| compound | space group | theory | atomic volume [Å^3/atom] |
|---|---|---|---|
| orthorhombic Mn₅Ge | Cmmm | revTPSS | 11.6 |